AcSnGe (space group Cmmm), (151) surface by r2SCAN => surface energy per unit area 0.6 J/m^2
Mn-Cu-Al compound Mn₉Cu₂Al₅ (space group P4/mmm, tetragonal), (100) face by r2SCAN => surface energy per unit area 1.7 J/m^2